Calculated properties

With optB88-vdW, we obtain for C14 ScMn2 a formation energy per atom of -0.21 eV per atom.